Simulation summary

| crystal | symmetry | system | theory | remark | result |
|---|---|---|---|---|---|
| tantalum vacancy on the silicon/tantalum-terminated (11-20) face of C40-type TaSi$_{2}$ | - | ideal cut, lowest-energy termination | RPBE | the same calculation in r2SCAN missed its lab check on pure metals' adatoms; a lower path may exist; a lower form of the defect may exist; may not be converged with the cell's size; this ideal face wouldn't be stable in equilibrium | activation energy for migration across [001] 2.30 eV |
| InGaZnO4 | P2/m | Li on Zn's site next to interstitial H, with its cations ordered, in its lowest form at each charge | HSEsol | not checked against measurements | defect relaxation volume in charge state +1 at E$_{F}$ = E$_{VBM}$ 2.6 Å^3; relaxation volume ΔV$_{rel}$ of the +1 charge state, Fermi energy at the conduction band edge 6.3 Å^3 |
| PtPb | P63/mmc | r2SCAN structure | r²SCAN | - | Sharvin conductance per unit area through the (0001) plane 0.588 ×10¹⁵ S/m²; Sharvin conductance per unit area through the (10-10) plane 0.818 ×10¹⁵ S/m²; Sharvin conductance per unit area through the (11-20) plane 0.812 ×10¹⁵ S/m²; Sharvin conductance per unit area through the (10-11) plane 0.739 ×10¹⁵ S/m² |
| amorphous multicomponent oxide with In, Ga and Zn cations in a mole ratio of 1:1:4 | - | H atom (neighbours Zn at 1.63 Å (which has 3 O), Ga at 1.83 Å (4 O); nearest O at 2.42 and 2.43 Å) at an O vacancy holding one H (charge 0; as H on metal; the missing O was bonded to 2 Ga and 2 Zn; nearest metals Zn at 1.4 Å, Ga at 1.9 Å, Ga at 2.3 Å, Zn at 2.6 Å and Zn at 3.0 Å) | r²SCAN | a learned potential made the glass; this form is never the stable one in HSE06 | s-channel spin population in the atom's projector augmented-wave sphere 0.031 electrons |
| bilayer of GaSe-type In2SSe (Se-In-In-S from the bottom) on InSe in AbbA BaaB stacking | - | sites lettered from the bottom, anions in capitals, strained to a common lattice | optB86b-vdW | not checked against measurements | valence band edge referenced to the upper vacuum level -6.119 eV; energy of the conduction band bottom with the top-side vacuum level set to zero -5.021 eV |
| YNi$_{2}$Ge$_{2}$ (yttrium nickel germanide) | I4/mmm, No. 139 | averaged over orientations, single crystal with fully diffuse surfaces | r²SCAN + SOC + a Boltzmann size-effect model | not checked against measurements; its bulk resistivity comes from a calculation that missed its lab check | 295 K resistivity of a square nanowire, 5 nm × 5 nm cross-section 49.2 μΩ·cm; 295 K resistivity of a square nanowire, 10 nm × 10 nm cross-section 36.8 μΩ·cm; 295 K resistivity of a square nanowire, 20 nm × 20 nm cross-section 30.5 μΩ·cm; 295 K resistivity of a square nanowire, 50 nm × 50 nm cross-section 26.8 μΩ·cm |
| dissociative attachment process e + AlH$_{2}$(PH$_{3}$) → H + AlH(PH$_{3}$)⁻ in the gas phase | - | - | PBE0-D3(BJ)//ωB97X-D3(BJ) | not checked against measurements | minimum energy thermochemically required for the reaction at 0 K 1.97 eV |
| amorphous SiO2 with 4.1 OH per nm² | - | etch step (*O)3SiF + H(g) → (*O)2SiF• + *OH (H• breaking the Si-O back bond, from the O side), at a site where one Si atom starts bonded to F at 1.58, O at 1.60, O at 1.61, O at 1.63 Å, 1.45 nm² cell | r²SCAN+rVV10 | this method missed its lab check on barriers; one patch of a glass that a learned potential made; one site of one small amorphous model; semilocal DFT tends to lower or remove radicals' barriers; the reference surface relaxed to a lower form; the surface is metastable, as it has a lower form | activation barrier relative to the adsorbed state 1.45 eV; E$_{TS}$ relative to the separated reactants 1.33 eV; reverse barrier 1.62 eV; effective barrier, defined as the largest rise from any state to a later state 1.45 eV |